HSE06 ΔSCF on r2SCAN geometries gives an O atom (of a hydroxyl; neighbours Zn at 1.97 Å (which has 5 O), In at 2.31 Å (5 O), In at 2.34 Å (5 O); H at 0.998 Å; 1.0 Å from the defect) at interstitial H (charge +1; as a hydroxyl; nearest metals Zn at 2.3 Å, Zn at 2.3 Å, In at 2.6 Å, In at 2.9 Å and In at 3.0 Å) in non-crystalline In–Ga–Zn oxide with [In]:[Ga]:[Zn] = 3:1:2 (remark: a learned potential made the glass; without the cell's charged background, about 0.2 eV higher per unit of positive charge) a core-level O 1s binding-energy shift (relative to its element's mean in the defect-free film) of 1.48 eV.
HSE06 gives a V_As-V_Ga pair in GaAs (charge +1, spin 1/2, about Cs symmetry, nucleus: Ga with 4 As at 2.45 to 2.47 Å, 2.45 Å from the atom with the most spin) (remark: sensitive to the k-mesh) a net spin on the atom (in its Voronoi cell) of 0.009 electrons, a net s spin on the atom (in its PAW sphere) of -0.003 electrons and a net d spin on the atom (in its PAW sphere) of 0.008 electrons.
HSE06 on r2SCAN geometries predicts that an O atom (bonded to 1 In and 2 Ga; 3.01 Å from the defect) at an O vacancy (charge +2; the missing O was bonded to 1 In, 1 Ga and 2 Zn; nearest metals In at 2.4 Å, Zn at 2.5 Å, Zn at 2.8 Å, Ga at 3.0 Å and Ga at 3.3 Å) in amorphous In-Ga-Zn oxide (In:Ga:Zn = 1:3:2) (remark: such values missed their lab check; a learned potential made the glass) has a quadrupole coupling C_Q of ¹⁷O of 4.55 MHz.
PBE0-D4//rev-vdW-DF2 predicts that solid Hf(C16H20)(BH4)2 (C16H20 has SMILES CC(C)(c1ccc[cH-]1)C(C)(C)c1ccc[cH-]1) (molecular crystal, P-1 symmetry, primitive-cell Z = 2, hypothetical structure with the Zr analogue as template) (remark: the same calculation in rev-vdW-DF2 missed its lab check on differences between like compounds) has a static sublimation energy (no vibrations) of 112.3 kJ/mol, a sublimation enthalpy at 298 K (estimated as the static energy minus 2RT) of 107.4 kJ/mol and a D4 dispersion part of the static sublimation energy of 105.2 kJ/mol.
HSE06 on r2SCAN geometries predicts that a Ga atom (bonded to 4 O; 3.59 Å from the defect) at an O vacancy holding two H (charge +2; as one H on metal and a hydroxyl; the missing O was bonded to 2 In, 1 Ga and 1 Zn; nearest metals Ga at 1.9 Å, In at 2.2 Å, In at 2.6 Å, Zn at 2.6 Å and Zn at 3.5 Å) in low-density non-crystalline InGaZnO4 (mass density 4.75 g/cm³) (remark: such values missed their lab check; a learned potential made the glass; the sign means little, as η is near 1) has a quadrupole coupling C_Q of ⁷¹Ga of -20.5 MHz.
r2SCAN-D4//PBE0-D3(BJ) predicts that the gas-phase reaction Li(OMe) → LiH + HCHO (remark: not checked against measurements; the saddle lies below the separated products) has an activation enthalpy at 298 K (one step) of 167.1 kJ/mol.
LAK on r2SCAN geometries gives an O atom (bonded to 1 In and 2 Ga; 3.84 Å from the defect) at interstitial H (charge +1; as a hydroxyl; nearest metals Ga at 2.4 Å, In at 2.4 Å, Zn at 2.5 Å, Ga at 2.6 Å and Ga at 2.9 Å) in non-crystalline In–Ga–Zn oxide with [In]:[Ga]:[Zn] = 2:3:1 (remark: such values missed their lab check; a learned potential made the glass) a quadrupole coupling C_Q of ¹⁷O of 3.90 MHz.
B2GP-PLYP-D3(BJ)//ωB97X-D3(BJ) predicts that the gas-phase dissociative ionization e⁻ + Ir(CO)3(NO) → Ir(CO)3 + NO⁺ + 2 e⁻ (remark: not checked against measurements) has a thermochemical threshold energy at 0 K of 11.84 eV.
transition-state theory on ωB97M-V//r2SCAN+rVV10 predicts that the reaction O-H* + MoO2Cl2 → O-MoO2Cl* + HCl at a full inhibitor layer of butanethiol (bound by BuSH + OH* → C4H9S* + H2O; 3.1 per nm²) on amorphous Ta2O5 with 4.7×10¹⁴ OH/cm² (cell footprint 1.27 nm², gas pressure set to 10 Pa) (remark: not checked against measurements; one patch of a glass that a learned potential made; the slab has a lower form; with estimated vibrations) has a log10 of the rate constant of the reaction from the adsorbed state in s⁻¹ (400 °C) of 4.6.
RPBE + dilute-defect thermodynamics gives interstitial Zr in ZrAl (space group Cmcm) (in an open site, not as a dumbbell, lowest such form found) (remark: not checked against measurements) an effective (Arrhenius) formation energy at 300 °C (stoichiometric crystal) of 3.61 eV, an effective (Arrhenius) formation energy at 300 °C (0.2 at.% excess Al) of 4.22 eV and an effective (Arrhenius) formation energy at 300 °C (0.2 at.% excess Zr) of 3.01 eV.
r2SCAN predicts that the (32-53) twin boundary in TaN of WC structure type (remark: not checked against measurements; a lower structure may exist) has a work of separation to the crystal's plain, relaxed faces of 3.79 J/m².
DD-PBE0 on HSE06 geometries predicts that a P_N-H_i pair in GaN (charge 0, spin 1/2, about Cs symmetry, nucleus: Ga with 3 N at 1.93 Å and 1 P at 2.22 Å, 2.51 Å from the atom with the most spin, mean of 2 alike) (remark: this charge is never the stable one) has a quadrupole coupling eQVzz/h of ⁶⁹Ga of 4.67 MHz and a net spin on the atom (in its Voronoi cell) of 0.018 electrons.
RPBE//r2SCAN+rVV10 predicts that the reaction N-H* + SiH(NMe2)3 → N-SiH(NMe2)2* + HNMe2 (first ligand exchange) on dimerized silicon (100)-(2×1) whose dimers each carry one hydrogen atom and one NH2 group, the latter always on the same side of the row (1.18 nm² supercell) (remark: r2SCAN+rVV10 missed its lab check on barriers) has an activation barrier (from the adsorbed state) of 1.33 eV, a transition-state energy (relative to the separated reactants) of 1.76 eV, a reverse barrier (from the adsorbed products) of 1.29 eV and an overall barrier (largest rise from any state to a later one, desorption included) of 1.76 eV.
rev-vdW-DF2//r2SCAN+rVV10 gives the reaction SnH4(g) → SnH3* + H* (dissociative adsorption) at two bonded surface atoms (bare Ge and bare Ge) on H-terminated Ge(110) except at the reaction site (1.36 nm² surface cell) (remark: not checked against measurements) an adsorption energy before reaction (negative if bound) of -0.37 eV and a reaction energy (from the separated reactants to the product) of -1.57 eV.
detailed balance with unit sticking on optB88-vdW//rev-vdW-DF2 gives SiCl3F on Si-terminated NbSi2(10-12) (remark: the same calculation in rev-vdW-DF2 missed its lab check on binding energies) a log10 of the desorption rate constant in s⁻¹ (200 °C) of 11.4, a log10 of the desorption rate constant in s⁻¹ (300 °C) of 12.1 and a log10 of the desorption rate constant in s⁻¹ (400 °C) of 12.6.
B2GP-PLYP-D3(BJ)//ωB97X-D3(BJ) gives the gas-phase dissociative ionization e⁻ + OsOF4 → OsF4⁺ + O + 2 e⁻ (remark: not checked against measurements; a ground state's spin is unsure) a thermochemical threshold energy at 0 K of 16.22 eV.
HSE06-D3(BJ)//r2SCAN+rVV10 predicts that the reaction F* + MoCl5 → Cl* + MoFCl4 on amorphous Si3N4 surface with 4.3 F atoms and 4.3 NH groups per nm² (1.16 nm² supercell) (remark: r2SCAN+rVV10 missed its lab check on barriers; a lower path may exist; its edge-sharing tetrahedra may be unusually reactive; one patch of a glass that a learned potential made; the slab has a lower form) has an activation barrier (from the adsorbed state) of 1.58 eV and a transition-state energy (relative to the separated reactants) of 0.42 eV.
HSE06-D3(BJ)//r2SCAN+rVV10 predicts that the etch step (*O)3Si(OH) + H2O(g) + H2O(g) → (*O)2Si(OH)2 + *OH + H2O(g) (H2O breaking the Si-O back bond, with a second H2O as the proton's relay) on amorphous SiO2 with a surface OH concentration of 4.1 × 10¹⁴ cm⁻² (Si site with initial Si-O bond lengths of 1.60, 1.63, 1.64 and 1.64 Å, cleavage of the 1.64 Å bond, 1.45 nm² surface cell) (remark: not checked against measurements; one patch of a glass that a learned potential made; one site of one small amorphous model; the surface is metastable, as it has a lower form) has a co-adsorption energy of both molecules before reaction (negative if bound) of -1.35 eV, a reaction energy (from the separated reactants to the separated products) of -0.46 eV, a reaction energy (from the separated reactants to the separated products, at the best site found) of -1.18 eV and a reaction energy (from the separated reactants to the adsorbed products, before desorption) of -0.86 eV.
HSE06//r2SCAN+rVV10 predicts that the reaction H(g) → H(surface) on initially bare InP(110), after adsorbing 1.4 H per nm² (1.47 nm² cell) (remark: r2SCAN+rVV10 missed its lab check on metals) has a mean reaction energy (from zero up to this coverage) of -2.42 eV.
r2SCAN ΔSCF gives an O atom (neighbours Zn at 1.97 Å (which has 5 O), Zn at 1.98 Å (3 O), In at 2.06 Å (5 O), Zn at 2.43 Å (4 O); 2.81 Å from the defect) at interstitial H (charge -1; as H on metal; nearest metals Zn at 1.6 Å, Zn at 1.7 Å, In at 2.7 Å, In at 3.4 Å and Ga at 3.6 Å) in non-crystalline In–Ga–Zn oxide with [In]:[Ga]:[Zn] = 5:1:6 (remark: not checked against measurements; a learned potential made the glass; usually not the lowest form at this charge; includes a lasting rearrangement of the glass; without the cell's charged background, about 0.2 eV higher per unit of positive charge) a core-level O 1s binding-energy shift (relative to its element's mean in the defect-free film) of -0.51 eV.
CCSD(T)//ωB97X-D3(BJ) predicts that the gas-phase dissociative ionization e⁻ + Si(CF3)F → Si(CF3) + F⁺ + 2 e⁻ (remark: not checked against measurements) has a thermochemical threshold energy at 0 K of 23.58 eV.
r2SCAN predicts that Cu diffusion via vacancies in NiSi (space group Pnma, #62) (Ni-substitutional, in a pair with V_Ni, axes chosen so that c > a > b) has a Bader charge of Cu (at the transition state) of -0.57 e, a magnetic moment of Cu (at the transition state) of 0.0 μB, a relaxation volume (at the transition state) of 6.1 Å³, a shortest Cu-Si distance (at the transition state) of 2.11 Å and a shortest Cu-Ni distance (at the transition state) of 2.25 Å.
scalar-relativistic r2SCAN predicts that an isolated pair of neutral Pd and Sb atoms (lowest electronic state found, spin-unrestricted) has a net number of unpaired spins (1.6 Å apart) of 3, a net number of unpaired spins (1.8 Å apart) of 1, a net number of unpaired spins (2 Å apart) of 1, a net number of unpaired spins (2.2 Å apart) of 3 and a net number of unpaired spins (2.4 Å apart) of 3.
LDA gives wurtzite AlN with Zn on 12.5% of the cation sites and Si on 12.5% of the cation sites (stress-free, one quasi-random Al36Zn6Si6N48 cell) (remark: not checked against measurements) a lattice constant a of 3.082 Å and a lattice constant c of 4.964 Å.
r2SCAN+rVV10//rev-vdW-DF2 gives CH2CHNH2* → CHCHNH2* + H* on the Si-terminated NiSi2(111) surface (remark: not checked against measurements) a reaction energy (each species adsorbed separately) of 0.02 eV.
ωB97M-V//ωB97X-D3(BJ) gives the reaction Mn(CO)5(g) + e⁻ → Mn(CO)4⁺(g) + CO(g) + 2e⁻ (remark: not checked against measurements; far from the other functionals; a ground state's spin is unsure) a thermochemical threshold energy at 0 K of 8.18 eV.
HSE06-D3//r2SCAN+rVV10 gives AlMe3 adsorbed on bare β-Ga2O3(010) (intact molecule, surface coverage 0.73 nm^-2) (remark: not checked against measurements; partly dissociated, with a bond stretched by over 18%; counts from the monomer, though the vapour can be largely dimers; the surface is metastable, as it has a lower form; at best metastable, as a reacted form is lower in r2SCAN+rVV10) an adsorption energy (negative if bound) of -2.70 eV.
binary-encounter-Bethe (BEB) theory on Hartree-Fock orbitals with an ωB97M-V threshold gives gaseous W(OH)4 (name: tetrahydroxotungsten) (remark: not checked against measurements; Hartree-Fock's electronic state may differ from DFT's) an electron-impact ionization rate coefficient (Maxwellian electrons, kT = 2 eV) of 6.1e-16 m³/s, an electron-impact ionization rate coefficient (Maxwellian electrons, kT = 3 eV) of 3.2e-15 m³/s, an electron-impact ionization rate coefficient (Maxwellian electrons, kT = 5 eV) of 1.6e-14 m³/s and an electron-impact ionization rate coefficient (Maxwellian electrons, kT = 10 eV) of 7.8e-14 m³/s.
PBE0-D3(BJ) predicts that the gas-phase reaction TaEt5 + HF → TaEt4F + C2H6 has a reaction enthalpy at 298 K of -213.2 kJ/mol and a reaction entropy at 298 K and 1 bar of 35 J/(mol K).
DD-PBE0 on HSE06 geometries predicts that interstitial N in alpha-Al2O3 (space group R-3c) (charge 0, spin 1/2, about C1 symmetry, nucleus: O with 4 Al at 1.81 to 2.04 Å, 3.3 Å from the atom with the most spin) has an isotropic ¹⁷O hyperfine coupling a of -12.9 MHz, an axial ¹⁷O hyperfine coupling b (A∥ = a + 2b) of -4.57 MHz, a quadrupole coupling eQVzz/h of ¹⁷O of 3.47 MHz and a net spin on the atom (in its Voronoi cell) of 0.024 electrons.
HSE06-D3(BJ)//r2SCAN+rVV10 gives the reaction O-H* + AlCl3 → O-AlCl2* + HCl (first ligand exchange) on wurtzite-phase ZnO(0001) ALD starting surface with 5.6 bridging hydroxyls (OH) per nm² (1.08 nm² surface cell) (remark: r2SCAN+rVV10 missed its lab check on barriers; the polar slab has an unscreened field) an activation barrier (from an intermediate) of 2.39 eV, a transition-state energy (relative to the separated reactants) of -2.27 eV and a reverse barrier (from an intermediate) of 1.77 eV.
r2SCAN+rVV10//rev-vdW-DF2 gives the reaction AlH(CH3)F* → AlH(CH3)* + F* on Al/Rh-terminated RhAl(110) (remark: the same calculation in rev-vdW-DF2 missed its lab check; the saddle has no imaginary mode on a rigid slab) an activation barrier from the adsorbed reactant of 1.00 eV and an energy of the transition state relative to the gas-phase reactant of -2.10 eV.